{"compound": "ZnMg3Te4", "space_group": "P-43m", "method": "r²SCAN+rVV10", "lattice thermal conductivity in its best direction at 300 K by the Boltzmann equation in r2SCAN [W/(m K)]": 11.02}